{"formula": "Ca2Y2Te5", "sg": "P-3m1", "xc": "r²SCAN+rVV10", "heat of formation [eV per atom]": -1.8}
{"formula": "rhombohedral Hf2ScN", "sg": "R-3m, #166", "xc": "DFT-r2SCAN", "shear modulus [GPa]": 88, "tensile modulus [GPa]": 217}
{"formula": "tetragonal LaKF4", "sg": "I41/amd, #141", "xc": "DFT-HSE06", "calculated energy gap [eV]": 9.2}
{"formula": "rhombohedral Al4YNd3O12", "sg": "R-3c, #167", "xc": "DFT-HSE06", "remark": "4f levels left out", "calculated energy gap [eV]": 6.1}
{"formula": "NaTa7W6Bi2", "sg": "P4/mmm", "xc": "DFT-r2SCAN", "shear modulus [GPa]": 42, "tensile modulus [GPa]": 114}
{"formula": "monoclinic BeCa2GeSiO7", "sg": "P21, #4", "case": "(10-1) slab", "xc": "band alignment in G0W0 (on r²SCAN's bands)", "remark": "about 0.7 eV more on a face of like energy", "G₀W₀ ionization energy (IE) of the lowest-energy facet [eV]": 8.77, "E_vac − E_CBM (G0W0, most stable face) [eV]": 1.30}
{"formula": "Hf4Se7S", "sg": "P3m1", "xc": "r²SCAN+rVV10", "density ρ [g/cc]": 7.22, "signed distance to the hull of all other phases (positive above) [meV atom⁻¹]": 1, "cohesive energy per atom [eV per atom]": 5.64}
{"formula": "cubic CdSr3O4", "sg": "Pm-3m, #221", "xc": "DFT-HSE06", "V/N [Å³/atom]": 16}
{"formula": "tetragonal GaFe8", "sg": "I4/mmm, #139", "case": "(301) slab", "xc": "DFT-r2SCAN", "work function Φ [eV]": 4.8}
{"formula": "Pd2Ge", "sg": "Pnma", "xc": "r²SCAN+rVV10", "V/N [Å³/atom]": 15}
{"formula": "Cu6Te3S", "sg": "P222", "xc": "r²SCAN+rVV10", "calculated energy gap [eV]": 0.0}
{"formula": "hexagonal Hf19C12Te5", "sg": "P-62m, #189", "xc": "DFT-r2SCAN", "K0 [GPa]": 164}
{"formula": "hexagonal Zn2Mg4As2Te3", "sg": "P63/mmc, #194", "xc": "r²SCAN+rVV10", "shear modulus [GPa]": 30, "tensile modulus [GPa]": 77}
{"formula": "orthorhombic GaZn2SbN4", "sg": "Pmn21, #31", "xc": "an optimally tuned hybrid (PBE-based, with a spin-orbit correction)", "calculated optimally tuned hybrid-functional separation between the lowest direct gap and the fundamental gap [eV]": 0.00}
{"formula": "Au4In3Sb3", "sg": "P3m1", "case": "(10-10) surface", "xc": "DFT-r2SCAN", "γ_surf [J m⁻²]": 0.5}
{"formula": "monoclinic AlIr3Fe4", "sg": "P21/m, #11", "xc": "DFT-r2SCAN", "K0 [GPa]": 228}
{"formula": "orthorhombic Ru2AcGe2", "sg": "Fddd, #70", "case": "(111) slab", "xc": "DFT-r2SCAN", "γ_surf [J m⁻²]": 1.2}
{"formula": "monoclinic IrBaAs2", "sg": "P21/m, #11", "xc": "DFT-r2SCAN", "shear modulus [GPa]": 42, "tensile modulus [GPa]": 107}
{"formula": "monoclinic Ti2Dy12Si10O41", "sg": "C2/m, #12", "xc": "DFT-HSE06", "remark": "4f levels left out", "calculated band gap including spin-orbit coupling [eV]": 4.62}
{"formula": "Al3AsP2", "sg": "Cmc21", "xc": "r²SCAN's harmonic phonons", "fixed-lattice zero-point renormalisation (ZPR) of the bandgap using r2SCAN phonons [meV]": -89, "band gap renormalization at 300 K (fixed lattice, r2SCAN phonons) [meV]": -157}
{"formula": "Rh7PdZn6Te", "sg": "P3m1", "xc": "DFT-r2SCAN", "V/N [Å³/atom]": 14}
{"formula": "Nb2GeC MAX phase", "case": "(10-10) slab", "xc": "r²SCAN+rVV10", "γ_surf [J m⁻²]": 2.2}
{"formula": "Sc2Ti3Ge4", "sg": "Pnma", "case": "(120) surface", "xc": "DFT-r2SCAN", "work function Φ [eV]": 4.0}
{"formula": "triclinic Hf3Sc4O12", "sg": "P-1, #2", "case": "(100) slab", "xc": "DFT-r2SCAN", "non-dissociative H2 adsorption energy with the r2SCAN functional [eV]": -0.16}